diamond cubic Si (space group Fd-3m, no. 227), S(Si)-In(Si) associate, ground-state structure at each charge state q / DD-r²SCAN / transition level above valence band (+1/0): 0.85 eV / pressure coefficient of the transition level's height above the valence band (+1/0): -3 meV/GPa / pressure coefficient of the transition level's depth below the conduction band (+1/0): -14 meV/GPa
the reaction MoI4* + SiH3* → MoI3* + SiH3I* on Mo/Si-terminated tetragonal MoSi2(110) / optB88-vdW//rev-vdW-DF2 (remark: the same calculation in rev-vdW-DF2 missed its lab check) / activation barrier from the separately adsorbed reactants: 0.52 eV
Sb-doped CdTe (F-43m, 9.0×10²⁰ cm⁻³, 6.25% of Te sites substituted), periodic impurities in the neutral charge state, lattice vectors from r2SCAN+rVV10 before doping / r²SCAN (remark: the same calculation in HSE06 missed its lab check) / change from spin-orbit coupling in the optical effective mass (undoped host with as many holes in rigid bands): 15 %
free-standing graphene sheet with one F atom on it and a V6 pore (one missing hexagon) whose 6 edge atoms are replaced by N / transition-state theory on HSE06-D3(BJ) on r²SCAN+rVV10 geometries (remark: not checked against measurements; rough, by a factor of ten or more; no tunnelling) / log10 of the rate of crossing the barrier through the sheet in s⁻¹ (from where it lands, 25 °C): -1.7 / log10 of the rate of crossing the barrier through the sheet in s⁻¹ (from where it lands, 400 °C): 7.0
wurtzite ZnO, Mo(Zn), charge +2, spin 1, about C3v symmetry, nucleus: O with 3 Zn at 2.03 Å and 1 Mo at 2.08 Å, 2.08 Å from the atom with the most spin / DD-PBE0 on HSE06 geometries / isotropic ¹⁷O hyperfine coupling a: -0.08 MHz / axial ¹⁷O hyperfine coupling b (A∥ = a + 2b): 3.16 MHz / quadrupole coupling eQVzz/h of ¹⁷O: -1.13 MHz / net spin on the atom (in its Voronoi cell): 0.084 electrons
breaking of the Si-N bond by H2PO4⁻(aq) in SiN_x modeled as the cluster Si(NH2)2F-NHSiH3, explicit solvation by 3 further H2O, 1 mol dm⁻³ etchant, by an associative mechanism / ωB97M-V/SMD//B3LYP-D4 (remark: this method missed its lab check; probably overstates the barrier, as another protonated group would leave first; rough, as its top isn't a saddle; B3LYP-D4 and ωB97M-V disagree, so the saddle may be misplaced; ωB97M-V's Si-N barriers are far below those from measured etch rates) / Gibbs energy barrier at 25 °C (largest rise from the reactants or any minimum reached first, even off the path): 65.4 kJ/mol / log10 of the Eyring rate per bond in s⁻¹ (25 °C, 1 mol/L of etchant): 1.3
aqueous silicon–hydrogen bond oxidation in the SiH(SiH3)(OH)–H cluster model of Si with H2O2 as the oxidizer, 3 extra explicit H2O, [etchant] = 1 M, multistep oxidation pathway / PBE0-D3(BJ)/SMD//B3LYP-D4 (remark: this method missed its lab check) / Gibbs energy barrier at 25 °C (largest rise from the reactants or any minimum reached first): 102.1 kJ/mol / log10 of the Eyring rate per bond in s⁻¹ (25 °C, 1 mol/L of etchant): -5.1
reaction AlH3(N(CH3)3)* → AlH3* + N(CH3)3* on Ir(111) precovered with 1.9 hfac per nm², 1.61 nm² cell, hfac: hexafluoroacetylacetonate / harmonic transition-state theory on rev-vdW-DF2 (remark: this method missed its lab check on clean surfaces' barriers; it may split as it lands; the barrier may be too high, as the path starts above the reactants' lowest state; only an estimate, as no saddle converged; may be too fast, as any rise to the separated fragments isn't counted; further bonds break past the saddle) / log10 of the forward rate constant in s⁻¹ (200 °C): -11.5 / log10 of the forward rate constant in s⁻¹ (300 °C): -7.2 / log10 of the forward rate constant in s⁻¹ (400 °C): -4.1
dissociation of adsorbed CH3CH2I into adsorbed CH2CH2I and H on Ru(0001) with 1.9 preadsorbed Cp ligands per nm², lateral cell area: 1.59 nm² / harmonic transition-state theory on rev-vdW-DF2 (remark: this method missed its lab check on clean surfaces' barriers; the saddle is mainly another motion than the bond's breaking; may be too fast, as any rise to the separated fragments isn't counted; a reactant or product has no intact minimum; further bonds break past the saddle) / log10 of the forward rate constant in s⁻¹ (200 °C): 12.3 / log10 of the forward rate constant in s⁻¹ (300 °C): 12.5 / log10 of the forward rate constant in s⁻¹ (400 °C): 12.6
wurtzite GaN (space group P63mc), As on N's site next to interstitial Be, charge +2, Cs symmetry, local vibrational mode: the 2nd highest of 7 / RPBE at r²SCAN's lattice (remark: may lie within the host's longitudinal optical band) / harmonic wavenumber: 761 cm-1
a-Ta2O5 (4.7 OH/nm²), Si atom (in ClH2Si; bonded to 2 H and Cl, and to O of the surface) of reacted SiH2Cl2 (split into ClH2Si (on O) and Cl (on Ta)), coverage = 0.79/nm2 / HSE06 ΔSCF on r²SCAN+rVV10 geometries (remark: not checked against measurements; one small patch, and a learned potential made the glass; the surface is metastable, as it has a lower form; other products may be lower) / core-level Si 2p3/2 binding-energy shift (relative to Si bonded to 2 H and 2 Cl in gaseous SiH2Cl2): -2.10 eV
zinc-blende SiGe (space group F-43m, no. 216), Hg(Si), an ordered alloy, charge 0, spin 1, about C3v symmetry, nucleus: Si with 4 Ge at 2.36 to 2.41 Å, 2.36 Å from the atom with the most spin, mean of 3 alike / DD-PBE0 on HSE06 geometries (remark: the ground state is unsure; the isotropic part lacks core polarization) / isotropic ²⁹Si hyperfine coupling a: 2.80 MHz / axial ²⁹Si hyperfine coupling b (A∥ = a + 2b): -0.60 MHz
InN:Te (P63mc, [Te] = 2.0×10²¹ cm⁻³, 6.25% of N sites), periodic dopants in charge state q = 0, undoped lattice parameters from r2SCAN, w/o SOC / HSE06 on r²SCAN geometries (remark: not checked against measurements) / shift of the valence band edge on doping (aligned at the host's cores): 0.210 eV / spectral weight kept by the valence band edge: 56 % / share of the valence band edge on Te: 29 % / shift of the conduction band edge on doping (aligned at the host's cores): -0.211 eV / spectral weight kept by the conduction band edge: 88 % / share of the conduction band edge on Te: 1.5 %
bare InP(110), O atom (in OH; bonded to H, and to In of the surface) of the adsorbed product of the step H2O → OH* + H* (H2O dissociates at a bond to H), coverage 0.68 per nm² / r²SCAN+rVV10 (remark: the product may have lower forms) / bond length O-H: 0.96 Å / bond length O-In (to the surface): 2.01 Å / height above the adsorbate-free surface's top heavy atom: 1.5 Å
substitutional C on an O site with added H near the amorphous Al2O3/amorphous InGaZnO4 interface, 1.2 Å into the a-InGaZnO4 from interface 1 / r²SCAN (remark: one site in one model; includes a wider rearrangement of the stack; its depth differs with its charge; not checked against measurements) / binding energy (positive if bound) relative to a free H atom (charge 0 before and after): 1.88 eV
oxidation of the Ge–Si bond in the SiGe cluster model Ge(SiH3)(OH)F-SiH3 by HO2⁻ in water, 3 extra explicit H2O, [etchant] = 1 M, multistep oxidation pathway / ωB97M-V/SMD//B3LYP-D4 (remark: this method missed its lab check; the change with temperature is unreliable; ωB97M-V's barriers for Ge and SiGe are far above those from measured etch rates) / Gibbs energy barrier at 80 °C (largest rise from the reactants or any minimum reached first, even off the path): 54.2 kJ/mol / log10 of the Eyring rate per bond in s⁻¹ (80 °C, 1 mol/L of etchant): 4.8
SiC (space group F-43m, no. 216), Si-site W in the core of the 90° Si-core Shockley partial, Burgers vector 1/6⟨112⟩, line along ⟨110⟩, glide plane (111), core structure: glide set, with the double-period reconstruction, one defect per 12.3 Å of line / HSE06 on r²SCAN geometries (remark: the same calculation in r2SCAN missed its lab check in Si) / binding energy to the dislocation (positive if they attract, charge +1): 1.01 eV / binding energy to the dislocation (positive if they attract, charge +2): 0.65 eV / binding energy to the dislocation (positive if they attract, charge 0): 1.25 eV
amorphous indium-zinc oxide (1:3 In:Zn), O atom (bonded to 1 In and 3 Zn; 2.97 Å from the defect) at an O vacancy with one H 4.1 Å away (charge -1; as H on metal; the missing O was bonded to 1 In and 3 Zn; the metals nearest to the vacant site are In at 1.4 Å, Zn at 1.8 Å, Zn at 2.1 Å, Zn at 2.7 Å and Zn at 3.3 Å) / r²SCAN (remark: such values missed their lab check; a learned potential made the glass; it may ionize in a larger cell; metals trap two of the electrons, and in HSE06 such forms are almost never as stable as charge +1) / quadrupole coupling C_Q of ¹⁷O: 2.74 MHz / field-gradient asymmetry η: 0.81
silicon substituted for carbon near the interface of Al2O3 with the (0001) face of 4H-SiC, C-face (000-1) 4H-SiC/Al2O3 interface 2, 0.5 Å into the 4H-SiC, 1O+3Si coordination / HISS (remark: one site in one model; a metastable level in HSE06; involves a charge that breaks a bond of the interface's own; not converged with the cell's size; the same calculation in HSE06 missed its lab check) / transition level above valence band of 4H-SiC (0/-1): 2.41 eV / transition level above valence band of 4H-SiC (-1/-2): 1.48 eV
thermal ALD of TiN on N/Ti-terminated TiN(100) from Ti(N(CH3)2)2Cl2, then NH3, then H2, doses: 10 Pa for 2 s then 100 Pa for 10 s then 100 Pa for 10 s, with 5 s purges / a mean-field microkinetic model on RPBE//rev-vdW-DF2 (worse than guessing on published processes) (remark: this model missed its lab check; the model lacks some of a nitride's states, so a lack of growth may be false; growth from the precursor alone may be false; the model has no sink for the precursor's carbon, so any that stays limits growth; no growth of TiN; that may be false, as this functional puts deposition too far uphill) / net N growth per cycle (400 °C): 0.00 atoms/nm² / net Ti growth per cycle (400 °C): 0.00 atoms/nm²
GaSb (space group F-43m, no. 216), stretched along [111] with all other stress components relaxed to a constant 8 GPa hydrostatic pressure, stress and strain in excess of their hydrostatic values / r²SCAN / transverse strain (along [1-10], at 15% tensile strain): -3.0 % / transverse strain (along [1-10], at 17.5% tensile strain): -3.5 % / transverse strain (along [1-10], at 20% tensile strain): -4.3 % / transverse strain (along [1-10], at 22.5% tensile strain): -5.0 % / transverse strain (along [1-10], at 25% tensile strain): -6.3 %
monoclinic ZrO2 (space group P2_1/c, no. 14), Se(O), charge +3, spin 1/2, on the O site with 3 Zr at a mean 2.09 Å, about C1 symmetry, nucleus: O with 4 Zr at 2.12 to 2.31 Å, 2.94 Å from the atom with the most spin / r²SCAN on HSE06 geometries (remark: this charge is never the stable one; in a test radical the isotropic part was over 25% off the all-electron value) / isotropic ¹⁷O hyperfine coupling a: -7.84 MHz / axial ¹⁷O hyperfine coupling b (A∥ = a + 2b): -4.17 MHz
isolated slab with 6 metal-atom layers built from bulk ferroelectric Pca21 ZrO2 in the (111) orientation, polar axis c, with 1 × (OH⁻ added on the positive face and H⁺ added on the negative face), doped with 1 La for Zr and 1 interstitial H per 46 Å² cell, dopants in the outermost cation layer at the polarization's negative face / PBEsol on r²SCAN+rVV10 geometries (remark: not checked against measurements) / solution energy (taking up hexagonal La2O3 and H2O and giving off monoclinic ZrO2): -1.644 eV per La
amorphous In-Zn oxide (In:Zn = 1:2), O atom (bonded to 4 Zn; 3.17 Å from the defect) at an O vacancy (charge +2; the missing O was bonded to 1 In and 3 Zn; nearest metals Zn at 2.3 Å, In at 2.4 Å, Zn at 2.8 Å, Zn at 2.9 Å and Zn at 3.0 Å) / LAK on r²SCAN geometries (remark: such values missed their lab check; a learned potential made the glass) / quadrupole coupling C_Q of ¹⁷O: 4.67 MHz
In_Zn-doped Zn2SnO4 (P4122) at 6.25% site fraction, 1.5×10²¹ In/cm³, periodically repeated neutral dopants, site with 6 O neighbors and point symmetry 2, r2SCAN lattice constants of the pristine host, no SOC / TASK on r²SCAN geometries (remark: not checked against measurements; another form is close in energy, and other methods may prefer it) / Fermi level above the conduction band edge (undoped host with as many electrons in rigid bands): 1.286 eV / density of states at the Fermi level (undoped host with as many electrons in rigid bands): 2.3e+21 per eV per cm³
fcc Ni, diffusion of Ni-site Si via Ni vacancies, path: the lowest for long-range travel / PBEsol / migration barrier: 1.07 eV
SiO2 on a Si(001) substrate (model #2), Si dangling bond (backed by three Si, a model of the Pb1 centre) near the interface, 1.1 Å into the Si from interface 2, total charge 0, reaction: Si• + HF → Si-F + H / RPBE + transition-state theory with a kT/h prefactor (remark: one path at one site in one model; the released atom ends up bonded, not free; an end point may not be fully relaxed; the products have a lower arrangement; not checked against measurements) / log10 of the zero-point-corrected reverse rate per second (at 125 °C): -2.3 / log10 of the zero-point-corrected reverse rate per second (at 400 °C): 4.2
H2 adsorbed on Si-terminated IrSi(011) (axes b < a < c) precovered with 12.7 H per nm², 1.57 nm² cell / r²SCAN+rVV10//rev-vdW-DF2 (remark: the same calculation in rev-vdW-DF2 missed its lab check on clean surfaces) / adsorption energy (negative if bound): -0.06 eV / change in adsorption energy from the clean surface (positive if weaker): 0.01 eV
amorphous InGaZnO4 (cooled at 3 K/ps), O atom (bonded to 2 In and 1 Ga; 3.26 Å from the defect) at interstitial H (charge -1; as H on metal; nearest metals In at 1.8 Å, Zn at 2.5 Å, Ga at 2.9 Å, In at 3.1 Å and Ga at 3.1 Å) / r²SCAN (remark: such values missed their lab check; a learned potential made the glass; usually not the lowest form at this charge; includes a lasting rearrangement of the glass) / quadrupole coupling C_Q of ¹⁷O: 5.01 MHz / field-gradient asymmetry η: 0.08
gas-phase dissociation SeH(OSiMe3)⁻ → Se(OSiMe3) + H⁻ / ωB97M-V//ωB97X-D3(BJ) (remark: not checked against measurements) / dissociation energy at 0 K: 3.13 eV
β-Si3N4 (space group P6_3/m, no. 176), P(Si)-P(Si) associate, total spin moment of 1 μB in the +1 charge state and 0 μB in the 0 charge state, with a metastable structure in the 0 charge state / HISS + one-dimensional multiphonon theory with HSE06 coupling (remark: one charge is never the lowest (negative U); depends on where the coupling is taken; such values missed their lab check badly, and real capture can be far faster) / direct multiphonon capture cross-section at 300 K (hole capture at charge 0): 1.3e-21 cm²
non-crystalline In–Ga–Zn oxide with [In]:[Ga]:[Zn] = 1:4:1, O atom (bonded to 3 Ga at 1.83 to 1.97 Å) (the lower in coupling of 2 such), pristine, quenched model 7 / r²SCAN with semicore states (remark: such values missed their lab check; a learned potential made the glass) / quadrupole coupling C_Q of ¹⁷O: 3.76 MHz